{"compound": "rhombohedral Ag6TeO8", "space_group": "R-3, rhombohedral", "system": "neutral interstitial H atom, 30-atom cell, chemical potentials of the pure elements", "method": "HSE06", "remark": "doubtful: it includes the strain energy of another functional's geometry", "formation energy E_f [eV]": -0.89}
{"compound": "monoclinic molybdenum nitride Mo2N3", "space_group": "Cm, monoclinic", "system": "(010)-oriented surface, 12.8 Å thick", "method": "PBEsol", "γ_surf [J/m2]": 2.56}
{"compound": "K2ThSnSe4", "space_group": "P2/m", "system": "neutral Th vacancy, 32-atom cell", "method": "r2SCAN", "average outward breathing displacement of the defect's nearest neighbours [Å]": 0.275, "maximum atomic displacement in the host lattice [Å]": 0.582}
{"compound": "magnesium copper arsenide MgCuAs", "system": "(11-20) surface slab, ≈8-Å-thick layer with the outermost Mg substituted by Hg, indices in the ordered crystal's lattice basis", "method": "HSEsol+SOC", "calculated smallest valence-to-conduction band gap at the same k-point [eV]": 0.701}
{"compound": "monoclinic platinum palladium phosphide PtPd3P", "space_group": "C2/m, monoclinic", "system": "Ag on the Pt site, 1 in every 6 substituted", "method": "r2SCAN", "energy of substitution [eV]": 0.58}
{"compound": "tetragonal MgPd5Al4 intermetallic", "space_group": "P4/mmm, tetragonal", "system": "(110)-oriented surface, 4.3 Å thick", "method": "r2SCAN+D3(BJ)", "remark": "doubtful", "electronic density of states near the Fermi level (within about 0.2 eV) [states/eV per atom]": 0.440}
{"compound": "orthorhombic TaCo5 intermetallic", "space_group": "Cmmm, orthorhombic", "method": "PBEsol", "bulk modulus B [GPa]": 247}
{"compound": "rhombohedral KAcSeTe", "space_group": "R3m, rhombohedral", "system": "(11-20)-oriented surface, 9.3 Å thick", "method": "HSE06", "γ_surf [J/m2]": 0.52}